At the HSE06+D3(BJ)//r2SCAN+rVV10 level, Mg_4/AlN(10-10) (clean surface) (lowest-energy structure found, unreacted with the surface) (remark: the same calculation in r2SCAN+rVV10 missed its lab check; a much lower form may have been missed; the flat form isn't level) shows an energy per atom to break the cluster up completely into isolated adatoms on the surface of 0.19 eV, a per-atom atomisation energy of the adsorbed cluster into gas-phase atoms, leaving the clean slab of 1.74 eV and an energy to split into supported clusters of 2 and 2 atoms of 0.81 eV.
At the binary-encounter-Bethe (BEB) theory on G0W0 levels//ωB97X-D3(BJ) level, gaseous NbBr5 (name: niobium pentabromide) (remark: not checked against measurements) shows a maximum total EI cross section of 26.3 Å² and an electron energy at the ionization cross section maximum of 61 eV.